Formula  Symmetry  Case  Functional  Remark  Specific surface energy [J m-2]  experimental value
PtCdPb  F-43m  (110) surface, 4.6 Å film  MACE-MPA-0 (machine-learned potential)  -  0.5  -
orthorhombic Nb2AsP  Imm2  (100) slab, 6.8 Å thick film  PET-OMAD-S (machine-learned potential)  -  2.5  -
Ra  Im-3m  (110) surface, 17.9 Å film  r2SCAN+SOC  -  0.3  -
hcp cadmium metal  P63/mmc  (10-10) slab, 7.6 Å thick film  RPBE+D3  doubtful: it includes the strain energy of another functional's geometry  0.5  Cd (phase not stated): mean surface energy = 0.675 J/m² (563 to 573 K)
orthorhombic In2AlPSb2  Imm2  (010) slab, 11.0 Å thick film  GGA-PBE  doubtful: it includes the strain energy of another functional's geometry  0.5  -
CuGaAsBr  R3m  (11-20) surface, 4.1 Å film  GGA-PBE  -  0.3  -
LiZrTa  P63/mmc  (10-10) surface, 16.5 Å film  optB86b-vdW  doubtful: it includes the strain energy of another functional's geometry  1.5  -
monoclinic PdNi5  P2/m  (001) slab, 12.2 Å thick film  r2SCAN meta-GGA  doubtful: it includes the strain energy of another functional's geometry  2.2  -
rutile titania  P42/mnm  (100) slab, 13.8 Å thick film  Buckingham (force field)  -  2.1  TiO2 (rutile, P42/mnm): mean surface energy = 2.2 J/m² (calorimetry)
perovskite YTiO3  Pnma  (001) slab, 10.4 Å thick film  GGA-PBEsol  doubtful: it includes the strain energy of another functional's geometry  1.3  -
rhombohedral Si3C  R3m  (11-20) slab, 8.2 Å thick film  PET-OMat-S (machine-learned potential)  -  0.9  -
B1 zirconium mononitride  -  (110) slab, 6.5 Å thick film  GGA-PBEsol  doubtful: it includes the strain energy of another functional's geometry  2.9  -
trigonal Ta2W2CN3  P3m1  (11-20) slab, 7.3 Å thick film  r2SCAN meta-GGA  doubtful: it includes the strain energy of another functional's geometry  3.0  -
h-BN-type magnesia  -  (10-10) slab, 9.1 Å thick film  rigid-ion Morse (force field)  -  1.1  MgO (phase not stated): surface energy = 1.2 J/m² (single crystal, effective cleavage initiation energy, approximate mean, precracked and tested at 77 K, double-cantilever beam cleavage)
orthorhombic Ru3Ni  Pmmm  (110) slab, 8.6 Å thick film  PET-OMat-S (machine-learned potential)  -  2.3  -
tetragonal Ti2NbN3  I4/mmm  (001) slab, 12.9 Å thick film  GGA-PBE  -  1.3  -
alpha-quartz SiO2  P3121  (0001) surface, 10.9 Å film  MACE-MPA-0 (machine-learned potential)  -  2.2  SiO2 (quartz, P3121): mean surface energy = 0.78 J/m² (powder)
rhombohedral TaTiSi2  R-3m  (11-20) slab, 5.4 Å thick film  PET-OMat-S (machine-learned potential)  -  1.8  -
orthorhombic nickel monosilicide  Pnma  (001) slab, 5.6 Å thick film  GGA-PBE  -  1.9  -
fcc cobalt  -  (110) slab, 13.7 Å thick film  MEAM (force field)  -  2.2  Co (Fm-3m): mean surface energy = 2.282 J/m² (high temperature, near melting point)
rhombohedral Si2CGe  R3m  (11-20) slab, 6.7 Å thick film  GGA-PBEsol  -  0.7  -
monoclinic BaSeS  Cc  (010) slab, 7.2 Å thick film  PBE+D3(BJ)  doubtful: it includes the strain energy of another functional's geometry  0.7  -
orthorhombic MnNiP  Pnma  (010) slab, 5.2 Å thick film  DFT-LDA  -  2.4  -
Fe3CoPdNi  Amm2  (010) surface, 3.7 Å film  GGA-PBEsol  doubtful: it includes the strain energy of another functional's geometry  2.4  -
Ti2CN  P4/mmm  (110) surface, 8.6 Å film  DFT-LDA  doubtful: it includes the strain energy of another functional's geometry  1.9  -
omega-titanium  -  (11-20) slab, 4.5 Å thick film  spline MEAM (force field)  -  1.5  Ti (P63/mmc): mean surface energy = 1.7 J/m²
ScAlO3  C2/m  (100) surface, 18.5 Å film  MACE-MPA-0 (machine-learned potential)  -  0.5  -
beta-brass (CuZn)  Pm-3m  (110) slab, 14.7 Å thick film  GGA-PBE  -  1.1  -
monoclinic MgGeO3 (magnesium metagermanate)  C2/m  (100) slab, 11.6 Å thick film  MACE-MPA-0 (machine-learned potential)  -  0.7  -
monoclinic Co5Pt  P2/m  (001) slab, 18.4 Å thick film  MEAM (force field)  -  1.7  -
rhombohedral ZnSiN2 (zinc silicon nitride)  R3m  (11-20) slab, 9.2 Å thick film  PET-OMAD-S+D3(BJ) (machine-learned potential)  -  1.6  -
orthorhombic Cd2Hg3Se2Te3  Imm2  (100) slab, 4.5 Å thick film  GGA-PBE  doubtful: it includes the strain energy of another functional's geometry  0.1  -